When WLiO3 [#161] is calculated with DFT (r2SCAN), the net spin moment is 0.00 μB/atom.
We ran the RPA on formation and cohesion (on r²SCAN's orbitals) on Ti3IrO [Cmcm] and found that its cohesive energy in the random-phase approximation is 6.21 eV/atom.
When the (10-14) facet of Ca2NF (calcium nitride fluoride) [#166] is calculated with DFT (r2SCAN), the surface energy is 0.71 J/m^2.
We ran DFT (r2SCAN) on K3AsO4 [#121] and found that its ρ_calc is 2.86 g cm⁻³, its energy above the convex hull of competing phases is 54 meV atom⁻¹ and its cohesive energy is 3.92 eV/atom. Measurements on K3AsO4 (phase not stated) find a density of 2.8 g/cm³ (298 K).